Computed values

With rSCAN, we obtain for orthorhombic Mg₂ZrTiO₆ (Amm2) (remark: doubtful) a hole eff. mass (directional harmonic avg.) of 1.628 m_e.
Calculations on rhombohedral InGa₂AlAs₄ (R3m) (-2% uniaxial strain along [0001]) with LAK yield a theoretical electronic band gap of 1.0 eV.
Calculations on hexagonal AuCo₄In₃ (P-6m2) (at 5 GPa) with DFT (PBEsol) yield a volume change of -4.498 %.
Calculations on hexagonal WMoS₄ (P-6m2) with rev-vdW-DF2 yield a bulk modulus K of 59 GPa.
Calculations on cubic potassium germanium iodide with DFT (PBEsol) yield a theoretical minimum direct band gap of 0.263 eV.
With DFT (PBEsol), we obtain for Al4PAs2Sb (P3m1) (on the lattice of Ga4PAs2Sb) a ⟨d_NN⟩ of 2.446 angstrom and a mean Al-site bond distance (CN = 4) of 2.480 angstrom.
With MACE-MPA-0 (machine-learned potential), we obtain for trigonal W₂GeSiO₈ (P3m1) a lowest optical-branch frequency at the BZ center (negative for an imaginary mode) of -76.76 cm^-1.
Calculations on orthorhombic In₃AuP₄ (Pmmm) with DFT (r2SCAN) (remark: doubtful: it includes the strain energy of another functional's geometry) yield a ΔE_f of 0.3 eV per atom.
With SevenNet-l3i5 (machine-learned potential), we obtain for monoclinic RuSTe (Cm) (-1% biaxial strain in the (001) plane) a volume of 21 Å3/atom.
With DFT (PBEsol), we obtain for tetragonal Ti₂PdZn (P4/mmm) an electronic density of states near the Fermi level (within about 0.2 eV) of 1.037 states/eV per atom and a mean carrier speed at the Fermi energy of 2.626 10⁵ m/s.
With r²SCAN+D3(BJ), we obtain for trigonal In₂Ga₂Se₃Te (P3m1) (-1.6% biaxial strain in the (0001) plane) an E_strained − E_unstrained of 4.625 meV atom⁻¹ and an average in-plane stress (tensile positive) of -1.605 GPa.
Calculations on I-gold monobromide (I4₁/amd) (+2.4% shear strain between [001] and [100]) with PBE+D3(BJ) yield a theoretical minimum direct band gap of 1.729 eV.